First-principles data

Al$_2$CdCu$_4$Te$_8$Zn [Amm2] (biaxial ε$_∥$ = +0.5%, (001) plane) was studied in r2SCAN meta-GGA, where its density of states within about 0.4 eV of the Fermi level equals 0.480 states/eV per atom, its energy relative to the unstrained cell equals 0.301 meV/atom and its mean in-plane stress, positive in tension equals 0.232 GPa.
Au$_6$LiV [P4/mmm] (constrained to the VAu$_6$Cu lattice) was studied in DFT (PBEsol), where its density of states within about 0.4 eV of the Fermi level equals 0.742 states/eV per atom and its largest spin moment on one atom equals 2.300 μB.
B$_2$Ba$_2$CoO$_6$ [R$\bar{3}$m] was studied in r2SCAN meta-GGA, where its density of states within about 0.4 eV of the Fermi level equals 0.252 states/eV per atom, its spin polarisation near the Fermi level equals -100 % and its largest spin moment on one atom equals 2.682 μB.
VSeS [R-3m] was studied in MS-B86bl, where its density of states within about 0.4 eV of the Fermi level equals 0.520 states/eV per atom, its spin polarisation near the Fermi level equals 37.67 % and its largest spin moment on one atom equals 1.065 μB.
Cu$_9$FeTi$_2$ [P4/mmm] (constrained to the Ti$_2$FeNi$_9$ lattice) was studied in DFT (PBEsol), where its density of states within about 0.4 eV of the Fermi level equals 1.289 states/eV per atom, its spin polarisation near the Fermi level equals -26.05 % and its largest spin moment on one atom equals 2.397 μB.
Fe$_{10}$GeSn [C2/m] was studied in DFT (PBEsol), where its density of states within about 0.4 eV of the Fermi level equals 0.864 states/eV per atom, its spin polarisation near the Fermi level equals 6.36 % and its largest spin moment on one atom equals 2.368 μB.
Ba$_3$EuO$_{10}$Ti$_4$ [I4/mmm] was studied in rMS-RPBEl, where its density of states within about 0.4 eV of the Fermi level equals 0.543 states/eV per atom, its spin polarisation near the Fermi level equals 51.42 % and its largest spin moment on one atom equals 6.573 μB.
Within HSE06 hybrid DFT, CGe$_3$Si$_2$ [P3m1] (under an applied pressure of 8 GPa) is found to have a density of states within about 0.4 eV of the Fermi level of 0.070 states/eV per atom.
Within LDA+U, CuF$_2$O$_2$PbSr [Cmcm] is found to have a density of states within about 0.4 eV of the Fermi level of 0.257 states/eV per atom.
Within DFT (PBEsol), MnNi$_2$Zr [Pmmm] (remark: not the ground state) is found to have a density of states within about 0.4 eV of the Fermi level of 0.998 states/eV per atom and a largest spin moment on one atom of 2.515 μB.
Cu$_2$Rh$_7$Sr$_3$ [R$\bar{3}$m] (under an applied pressure of 2.5 GPa) was studied in HSE06 hybrid DFT, where its density of states within about 0.4 eV of the Fermi level equals 0.631 states/eV per atom.
Ag$_3$Au$_2$CoSn$_8$ [Pm] was studied in GAM, where its density of states within about 0.4 eV of the Fermi level equals 0.447 states/eV per atom.
Nb$_2$O$_6$Sc [P2$_1$/c] was studied in r2SCAN-L, where its density of states within about 0.4 eV of the Fermi level equals 0.412 states/eV per atom.
S$_6$Sn$_3$Te$_2$Ti [P3m1] was studied in r2SCAN-L, where its density of states within about 0.4 eV of the Fermi level equals 0.283 states/eV per atom.
BiCaPd$_6$ [Cmmm] (Cmmm-ordered) was studied in r2SCAN meta-GGA, where its density of states within about 0.4 eV of the Fermi level equals 0.441 states/eV per atom and its energy relative to the P4/mmm order equals -12.53 meV/atom.
Within WC, AgCuPdS$_4$ [Imma] (under an applied pressure of 6 GPa) (remark: doubtful: the average over energy may be far from the value at the Fermi level itself, and can even change the other way) is found to have a density of states within about 0.4 eV of the Fermi level of 0.466 states/eV per atom.